Calculated properties

CoCp(CO)2 adsorbed on bare α-Al2O3(0001), intact molecule, surface coverage 0.73 nm^-2 | ωB97M-V//r2SCAN+rVV10 (remark: not checked against measurements) | E_ads (negative for stable adsorption) -1.46 eV
AlMe adsorbed on α-cristobalite SiO2(101) with 4.9 single silanols per nm², intact molecule, surface coverage 0.61 nm^-2 | ωB97M-V//r2SCAN+rVV10 (remark: the same calculation in r2SCAN+rVV10 missed its lab check) | E_ads (negative for stable adsorption) -0.71 eV
BuOH adsorbed on hydroxylated monoclinic HfO2(-111), with 2.3 terminal OH and 2.3 bridging OH per nm², intact molecule, surface coverage 0.76 nm^-2 | r2SCAN+rVV10 (remark: not checked against measurements) | E_ads (negative for stable adsorption) -1.62 eV
Si₂H₆ on (CH₃)₃CN/Mo(110) at a precoverage of 2.9 (CH₃)₃CN/nm², slab cell with a surface area of 1.75 nm² | r2SCAN+rVV10//rev-vdW-DF2 (remark: the same calculation in rev-vdW-DF2 missed its lab check on clean surfaces; it may split as it lands) | adsorption energy (negative values indicate binding) -0.30 eV
iPrOH adsorbed on Si(100)-(2×1), with one OH and one H on each dimer, and every OH on the same side of the row, intact molecule, surface coverage 0.85 nm^-2 | rev-vdW-DF2//r2SCAN+rVV10 (remark: not checked against measurements) | E_ads (negative for stable adsorption) -0.83 eV
Si(nPr)Cl3 adsorbed on bare Ru(0001), intact molecule, surface coverage 0.99 nm^-2 | r2SCAN+rVV10 (remark: this method missed its lab check; at best metastable, as a reacted form is lower in r2SCAN+rVV10) | E_ads (negative for stable adsorption) -1.11 eV